the reaction Al(CH3)2Cl* → Al(CH3)Cl* + CH3* on Al-terminated θ-CuAl2(001) precovered with 2.2 acac per nm², 1.83 nm² cell, acac: acetylacetonate
functional: optB88-vdW//rev-vdW-DF2
remark: the same calculation in rev-vdW-DF2 missed its lab check on clean surfaces' barriers; the surface itself rearranges; the layer has a lower arrangement that the search missed
activation energy (E_a) relative to the adsorbed reactant state: 0.92 eV

surface reaction SiH2I* → SiH2* + I* on the Ni-terminated δ-Ni2Si(100) surface (axes b < a < c)
functional: optB88-vdW//rev-vdW-DF2
remark: the same calculation in rev-vdW-DF2 missed its lab check; a pose with a barely broken bond is lower
activation energy (E_a) relative to the adsorbed reactant state: 0.34 eV

Ru–O bond cleavage in adsorbed RuO on Ru(10-15), leaving Ru* and O*
functional: rev-vdW-DF2
remark: this method missed its lab check
activation energy (E_a) relative to the adsorbed reactant state: 0.81 eV

reaction Rh(C2H4)2(Cp)* → Rh(cyclo[CCHCHCHCH])(C2H4)2* + H* on Rh(111)
functional: RPBE//rev-vdW-DF2
remark: the reactant is unbound in this method, so this means little
activation energy (E_a) relative to the adsorbed reactant state: 0.58 eV

CH2C(CH)N* → CH2C(C)N* + H* on the Si-terminated (10-11) surface of hexagonal MoSi2
functional: r2SCAN+rVV10//rev-vdW-DF2
remark: the same calculation in rev-vdW-DF2 missed its lab check; the surface itself rearranges; the barrier may be far too high, as the path may not begin at the reactant's lowest pose
activation energy (E_a) relative to the adsorbed reactant state: 0.85 eV

CC(O)O* dissociation into CO2* and C* on Ir(111)
functional: RPBE//rev-vdW-DF2
activation energy (E_a) relative to the adsorbed reactant state: 0.56 eV

H loss from adsorbed cyclopentadienyl to give cyclo[CCHCHCHCH]* and H* on Si-terminated Mo3Si(110)
functional: RPBE//rev-vdW-DF2
activation energy (E_a) relative to the adsorbed reactant state: 1.08 eV

SiF2I2(a) → SiF2I(a) + I(a) on CoSi(100)-Co/Si
functional: rev-vdW-DF2
remark: this method missed its lab check
activation energy (E_a) relative to the adsorbed reactant state: 0.09 eV
transition-state energy relative to the gas-phase reactant: -1.17 eV

CH3I(a) → CH3(a) + I(a) on CoAl(110)-Al/Co
functional: optB88-vdW//rev-vdW-DF2
remark: the same calculation in rev-vdW-DF2 missed its lab check; the program warned about an electronic state
activation energy (E_a) relative to the adsorbed reactant state: 0.47 eV
transition-state energy relative to the gas-phase reactant: -0.49 eV

reaction CpH* → (Cp)* + H* on Al/Ni-terminated NiAl(110) precovered with 6.4 Al(CH3) per nm², 0.94 nm² cell
functional: RPBE//rev-vdW-DF2
remark: the layer rearranges into a higher form than its reference, and a lower one may exist; the reactant is unbound in this method, so this means little
activation energy (E_a) relative to the adsorbed reactant state: 4.09 eV

reaction cyclo[CH2CH2CH2CH2CH2CH]* → cyclo[CH2CH2CH2CH2CHCH]* + H* on Mo/N-terminated β-Mo2N(001)
functional: optB88-vdW//rev-vdW-DF2
remark: the same calculation in rev-vdW-DF2 missed its lab check
activation energy (E_a) relative to the adsorbed reactant state: 0.57 eV

dissociation of adsorbed Mo(CO) into Mo* and CO* on Mo(321)
functional: r2SCAN+rVV10//rev-vdW-DF2
remark: the same calculation in rev-vdW-DF2 missed its lab check
activation energy (E_a) relative to the adsorbed reactant state: 0.66 eV